First-principles data

At the DFT-PBEsol level, InAlSn2O6 [R3, #146] ((0001)-plane biaxial strain: -1%) shows a unit-cell edge length a of 5.387 Å, a c of 14.58 Å, a density of 6.463 g cm⁻³, an average nearest-neighbor distance of 1.998 Å, a shortest Sn–X distance (X in the first shell) of 2.058 Å and a longest Sn–X distance (X = first-shell neighbor) of 2.228 Å.
According to DFT-PBEsol, Sb2S2Te [I4/mmm, #139] has a unit-cell edge length a of 4.461 Å, a c of 12.36 Å, a density of 5.879 g cm⁻³, an average nearest-neighbor distance of 2.831 Å, a shortest Sb–X distance (X in the first shell) of 2.647 Å and a longest Sb–X distance (X = first-shell neighbor) of 2.647 Å.